crystal & symmetry & system & functional & remark & result & lab value \\
\hline
olivine Mg₂SiO₄ & - & - & HSEsol & - & formation energy -3.02 eV/atom & formation enthalpy = -2174 kJ/mol (298 K) \\
C₃AsN₃F₈ & C2/c & (203̄) face & r2SCAN+rVV10 & perhaps lowered by a distortion & specific surface energy 0.14 J/m^2 & - \\
BeGaAsTe & I2₁2₁2₁ & - & r2SCAN+rVV10 & - & crystal density 5.19 g/cm3; energy of cohesion 3.51 eV/atom & - \\
Ca15PtSn16O48 & P1 & - & B3LYP & - & theoretical energy gap 2.96 eV & - \\